DFT results

a-HfO2 on a-In3GaZn2O8, O vacancy (charge 0; 0.5 Å into the amorphous In3GaZn2O8 from the interface; nearest its centre are Ga at 1.4 Å, Zn at 1.6 Å and Hf at 2.1 Å) in a stack / PBEsol on HSE06 geometries (remark: atoms' shifts narrowly missed their lab check; one small model of the interface) / defect-induced Ga 2p BE shift in the initial-state approximation (one atom, 1.4 Å from the defect center) 0.34 eV / defect-induced Zn 2p BE shift in the initial-state approximation (one atom, 1.6 Å from the defect center) 0.68 eV / defect-induced Hf 4f BE shift in the initial-state approximation (one atom, 2.1 Å from the defect center) 0.21 eV / defect-induced O 1s BE shift in the initial-state approximation (one atom, 2.5 Å from the defect center) 0.08 eV / defect-induced O 1s BE shift in the initial-state approximation (one atom, 2.7 Å from the defect center) 0.22 eV / initial-state contribution to the defect-induced O 1s binding-energy shift ΔE_B of an individual atom 2.8 Å from the defect center (algebraically lower of 2 distinct shifts at that distance) -0.12 eV
Al0.25Ga0.75N capped with SiO2 on its polar surfaces, Ga dangling bond (backed by three N) with Si in place of the Ga (charge +1; spin moment 1 μB; 0.8 Å into the Al0.25Ga0.75N from the interface at the metal face (0001) of Al0.25Ga0.75N; nearest its centre are Si at 0.0 Å, N at 1.8 Å and N at 1.8 Å) in a stack / PBEsol on HSE06 geometries (remark: atoms' shifts narrowly missed their lab check; one small model of the interface) / initial-state Ga 2p core-level shift (CLS) in binding energy due to the defect for a single atom at 3.2 Å from its centre (higher in value of 2 inequivalent sites there) 0.77 eV / defect-induced ΔE_B(Al 2p) (initial state, averaged over 2 atoms 3.2 Å from the defect center) 0.70 eV / defect-induced O 1s BE shift in the initial-state approximation (one atom, 3.3 Å from the defect center) 0.80 eV / defect-induced O 1s BE shift in the initial-state approximation (one atom, 3.6 Å from the defect center) 0.47 eV / defect-induced N 1s BE shift in the initial-state approximation (one atom, 3.6 Å from the defect center) 0.42 eV
Al0.25Ga0.75N coherently grown on (0001)-oriented GaN, N vacancy (charge +3; 6.2 Å into the GaN from the interface at the N face (000-1) of GaN; nearest its centre are Ga at 2.4 Å, Ga at 2.4 Å and Ga at 2.4 Å) in a stack / PBEsol on HSE06 geometries (remark: atoms' shifts narrowly missed their lab check; one small model of the interface; the alloy is an ordered stand-in) / defect-induced ΔE_B(Ga 2p) (initial state, averaged over 3 atoms 2.4 Å from the defect center) 1.95 eV / defect-induced Ga 2p BE shift in the initial-state approximation (one atom, 2.5 Å from the defect center) 1.76 eV / defect-induced ΔE_B(N 1s) (initial state, averaged over 3 atoms 3.2 Å from the defect center, lower of 2 distinct values there) 1.18 eV / mean initial-state N 1s core-level shift (CLS) in binding energy due to the defect for 9 atoms at 3.2 Å from its centre (higher in value of 2 inequivalent sets there) 1.28 eV / defect-induced Ga 2p BE shift in the initial-state approximation (one atom, 3.2 Å from the defect center) 1.20 eV
Ga-terminated GaAs(001)/Al2O3 heterostructure, Ga dangling bond (backed by two As and one O) (charge +1; 1.1 Å into the GaAs from the interface; nearest its centre are Ga at 0.0 Å, O at 1.9 Å and As at 2.3 Å) in a stack / PBEsol on HSE06 geometries (remark: atoms' shifts narrowly missed their lab check; one small model of the interface) / defect-induced Ga 2p BE shift in the initial-state approximation (one atom, 4.0 Å from the defect center) 0.22 eV / defect-induced O 1s BE shift in the initial-state approximation (one atom, 4.0 Å from the defect center) 0.37 eV / defect-induced As 3d BE shift in the initial-state approximation (one atom, 4.1 Å from the defect center) 0.22 eV / defect-induced O 1s BE shift in the initial-state approximation (one atom, 4.1 Å from the defect center) 0.35 eV / defect-induced Ga 2p BE shift in the initial-state approximation (one atom, 4.1 Å from the defect center) 0.27 eV